| compound | system | theory | remark | result |
|---|---|---|---|---|
| Ru(0001), with a quarter layer of O in hcp hollows (2×2) | Hf atom (bonded to H and 12 C) of intact adsorbed HfCp2Me2, coverage 0.99 per nm² | r2SCAN ΔSCF on r2SCAN+rVV10 geometries | not checked against measurements; at best metastable, as a reacted form is lower; less sure for a transition metal in a compound | core-level Hf 4f7/2 binding-energy shift (relative to Hf bonded to 12 C in gaseous HfCp2Me2, after adding the adsorbate-free surface's work function) 0.21 eV; initial-state part of the Hf 4f7/2 shift (relative to Hf bonded to 12 C in gaseous HfCp2Me2, after adding the adsorbate-free surface's work function) 2.21 eV; final-state (screening) part of the Hf 4f7/2 shift (relative to Hf bonded to 12 C in gaseous HfCp2Me2, after adding the adsorbate-free surface's work function) -2.00 eV |
| amorphous HfO$_{2}$ bearing 6.7 OH groups per square nanometer | surface Hf atom (bonded to 6 O, and to N of the adsorbate; 3.0 Å below the adsorbate-free surface's top heavy atom) beside reacted Hf(NMe2)4 (turned into C8H25HfN4 (with H from the slab, on Hf and O)), surface coverage 0.84 nm⁻² | PBEsol ΔSCF on r2SCAN+rVV10 geometries | its lab check passed, but had no case like this; one small patch, and a learned potential made the glass; other products may be lower; less sure for a transition metal in a compound | Hf 4f7/2 core-level shift with respect to the substrate line 0.42 eV |
| β-Si$_{3}$N$_{4}$(0001) (6.0 NH$_{2}$/nm², 6.0 NH/nm²) | Hf atom (in AlCl2H5HfN3; bonded to 3 N, and to 4 N of the surface) of the adsorbed product of the step Hf-N-H* + AlCl3 → Hf-N-AlCl2* + HCl (earlier: HfCl4 binds at N-H and loses Cl as HCl, then NH3 replaces the grafted group's Cl with NH2, releasing HCl (three times)), surface coverage 0.67 nm⁻² | HSE06 ΔSCF on r2SCAN+rVV10 geometries | not checked against measurements; the product may have lower forms; less sure for a transition metal in a compound | ΔBE(Hf 4f7/2) vs. gas-phase HfCl$_{4}$ (reference Hf bonded to 4 Cl) -4.98 eV |
| pristine iridium (111) substrate | Hf atom (bonded to 3 N and 5 C) of intact adsorbed HfCp(NMe2)3, surface coverage 0.98 nm⁻² | r2SCAN ΔSCF on r2SCAN+rVV10 geometries | not checked against measurements; less sure for a transition metal in a compound | core-level Hf 4f7/2 binding-energy shift (relative to Hf bonded to 3 N and 5 C in gaseous HfCp(NMe2)3, after adding the adsorbate-free surface's work function) 1.10 eV; initial-state part of the Hf 4f7/2 shift (relative to Hf bonded to 3 N and 5 C in gaseous HfCp(NMe2)3, after adding the adsorbate-free surface's work function) 3.33 eV; final-state (screening) part of the Hf 4f7/2 shift (relative to Hf bonded to 3 N and 5 C in gaseous HfCp(NMe2)3, after adding the adsorbate-free surface's work function) -2.23 eV |